{"compound": "Ti₆C₃N₂", "space_group": "C2/m, monoclinic", "system": "(110) facet, 13.0 Å thick film", "method": "SG4", "remark": "doubtful: it includes the strain energy of another functional's geometry", "surface energy γ [J/m2]": 3.0}
{"compound": "intermetallic TaW₄Mo", "space_group": "P3̄m1, trigonal", "system": "(112̄0) facet, 11.2 Å thick film", "method": "WC", "WF [eV]": 4.8}
{"compound": "intermetallic Pt₆AuGa", "space_group": "P4/mmm, tetragonal", "system": "silver replacing gold (AgAu), 1/4 substitution", "method": "DFT-HSE06", "density of states within about 0.4 eV of the Fermi energy [states/eV per atom]": 0.677}
{"compound": "intermetallic Nb₂CrMn", "space_group": "P4/mmm, tetragonal", "system": "neutral niobium vacancy (VNb), 32-atom host supercell", "method": "BEEF-vdW", "density of states within about 0.4 eV of the Fermi energy [states/eV per atom]": 1.048}
{"compound": "intermetallic Sc₂RuZn₄", "space_group": "P4/nmm, tetragonal", "system": "(100) facet, 13.4 Å thick film", "method": "DFT-HSE06", "WF [eV]": 4.0}
{"compound": "intermetallic Ir₂In₃", "space_group": "P3̄m1, trigonal", "method": "MACE-MPA-0 (machine-learned potential)", "E_form [eV atom⁻¹]": -0.2}
{"compound": "intermetallic Y₄Au₃Zn", "space_group": "P4/mmm, tetragonal", "system": "(110) facet, 5.0 Å thick film", "method": "DFT-r2SCAN", "WF [eV]": 3.4}
{"compound": "Ac₂MnNiO₆ (actinium manganese nickel oxide)", "space_group": "C2/m, monoclinic", "system": "lead replacing manganese (PbMn), 1/4 substitution", "method": "DFT-r2SCAN", "lattice parameter along the a axis [Å]": 9.752, "b lattice parameter [Å]": 5.603, "cell length c [Å]": 5.672, "mean distance between the dopant and its 6 nearest neighbours [Å]": 2.109, "relative variation of the volume per atom [%]": 4.576}
{"compound": "Sc₆Al₂N (scandium aluminum nitride)", "space_group": "Fm3̄m, cubic", "system": "gallium replacing aluminum (GaAl), 1/8 substitution", "method": "DFT-PBEsol", "density of states within about 0.4 eV of the Fermi energy [states/eV per atom]": 0.803}
{"compound": "intermetallic Ir₃Rh₂", "space_group": "I4/mmm, tetragonal", "system": "(110) facet, 3.8 Å thick film", "method": "DFT-HSE06", "density of states within about 0.2 eV of the Fermi energy [states/eV per atom]": 1.161}
{"compound": "intermetallic YbAu₃", "space_group": "Pmmn, orthorhombic", "system": "(001) facet, 5.2 Å thick film", "method": "DFT-HSE06", "remark": "doubtful: the cells may differ in a second way, such as a distortion that only some of them made, so their differences needn't come from the stated change", "density of states within about 0.2 eV of the Fermi energy [states/eV per atom]": 0.232}
{"compound": "intermetallic Hf₂Pt₉Ga", "space_group": "P4/mmm, tetragonal", "system": "neutral hafnium vacancy (VHf), 24-atom host supercell", "method": "DFT-r2SCAN", "density of states within about 0.4 eV of the Fermi energy [states/eV per atom]": 0.624}
{"compound": "intermetallic RuSn₄", "space_group": "Ccce, orthorhombic", "method": "PET-OMAD-S (machine-learned potential)", "E_form [eV atom⁻¹]": -0.1}
{"compound": "intermetallic La₂Ni₂Zn", "space_group": "Immm, orthorhombic", "system": "(100) facet, 6.5 Å thick film", "method": "DFT-r2SCAN", "mean NN distance [Å]": 2.580, "height difference between the highest and lowest nuclei in the film [Å]": 4.771, "minimum distance between any two atoms [Å]": 2.306}
{"compound": "BaTa₂O₆ (barium tantalum oxide)", "space_group": "C2/m, monoclinic", "system": "(110) facet, 14.3 Å thick film", "method": "SG4", "ionization energy [eV]": 6.4}
{"compound": "Sr₂CuS₃ (strontium copper sulfide)", "space_group": "Immm, orthorhombic", "method": "DFT-PBEsol", "density of states within about 0.4 eV of the Fermi energy [states/eV per atom]": 0.129}